## O_i near the a-Al<sub>2</sub>O<sub>3</sub>/a-InGaZn<sub>4</sub>O<sub>7</sub> interface, 0.6 Å into the amorphous InGaZn4O7 from interface 2, bonded to 1 In + 1 O + 1 Zn at charge 0, bonded to 1 Al + 2 In + 1 Zn at charge -2
HSE results
remark: one site in one model; the glass itself may hold the carrier; not converged with the cell's size; this method missed its lab check
(0/-2) charge transition level above the a-InGaZn<sub>4</sub>O<sub>7</sub> VBM: 1.62 eV
separation between the amorphous InGaZn<sub>4</sub>O<sub>7</sub> conduction-band edge and the 0/-2 trap level, E<sub>C</sub> − E<sub>t</sub>: 0.86 eV
(0/-2) charge transition level above the a-Al<sub>2</sub>O<sub>3</sub> VBM: 1.74 eV
separation between the amorphous Al<sub>2</sub>O<sub>3</sub> conduction-band edge and the 0/-2 trap level, E<sub>C</sub> − E<sub>t</sub>: 3.70 eV